## magnesium aluminum telluride MgAl2Te4 (space group I-4)
HSE results
bulk modulus in HSE06: 28.1 GPa
shear modulus in HSE06: 16 GPa
Young's modulus in HSE06: 41 GPa

## stannite Cu2CdSiTe4
HSE06+D3 results
bulk modulus in HSE06: 60 GPa
shear modulus in HSE06: 24 GPa
Young's modulus in HSE06: 62 GPa
mean sound speed: 2.214 km/s
shear modulus of the softest plane and direction: 14.2 GPa